Simulation summary

formula & symmetry & theory & electron band mass [m_e] \\
\hline
CdCa$_9$O$_{10}$ & No. 12 & r²SCAN & 0.52 \\
PtLa$_4$O$_7$ & No. 12 & r²SCAN & 0.42 \\
C17H13NO5 & P-1 & r2SCAN+rVV10 & 19.00 \\
CrAuF$_6$ & No. 148 & r2SCAN+U & 14.00 \\
Al$_4$GeS$_4$ & No. 205 & r²SCAN & 0.85 \\
VPdSrO$_5$ & No. 2 & r²SCAN & 17.00 \\
LaCuFeO$_6$ & No. 1 & r2SCAN+U & 25.00 \\
Hf2ON2 & P1 & r²SCAN & 0.75 \\
Ti$_5$Fe$_{11}$O$_{24}$ & No. 1 & r2SCAN+U & 32.00 \\
C$_6$H$_2$F$_4$ & No. 14 & r2SCAN+rVV10 & 3.10 \\
orthorhombic perovskite IrCaO$_3$ & - & HSE06 & 0.50 \\
C2H8N2O3 & Pna21 & r2SCAN+rVV10 & 20.00 \\
Ti$_2$Cs$_2$O$_5$ & No. 12 & r²SCAN & 4.30 \\
GaInTl$_2$Br$_6$ & No. 148 & r2SCAN+rVV10 & 0.42 \\
LiVO$_5$P & No. 2 & r2SCAN+U & 3.10 \\
RbGeF5 & P4/mmm & r²SCAN & 0.68 \\
CuFrF$_3$ & No. 140 & r²SCAN & 4.00 \\
U$_2$AcCs$_3$Se$_6$ & No. 12 & r2SCAN+rVV10 & 0.42 \\
BiZn$_2$O$_6$P & No. 62 & r²SCAN & 0.91 \\
C$_9$H$_{20}$Cl$_2$N$_2$O$_5$Pt & No. 2 & r2SCAN+rVV10 & 2.20 \\
Sc$_3$O$_7$P & No. 160 & r²SCAN & 4.30 \\
AgBa$_2$O$_2$F & No. 166 & r²SCAN & 1.20 \\
MgY$_2$S$_4$ & No. 62 & r²SCAN & 0.71 \\
Zn$_2$Tl$_3$NaF$_8$ & No. 164 & r²SCAN & 0.64 \\